When a single adatom of Mo at a step of type A (square microfacet) on Al(111) is calculated with r2SCAN+rVV10 (remark: this method missed its lab check on metal adatoms; one such structure, met by chance), the adsorption energy from the isolated gas-phase atom, surface-incorporated or rearranged configuration is -6.403 eV.

We ran r2SCAN+rVV10 on the etch step *OH + *OH → *O + H2O(g) (H2O forming from OH and a neighbouring OH; once the site has reacted with 2 HBr) on bare bixbyite In2O3(111) (1.78 nm² cell) (remark: not checked against measurements; a better way to the gas may need less; the initial surface may have a lower form) and found that its overall barrier height (greatest energy of any state above any preceding one, desorption steps included) is 2.84 eV.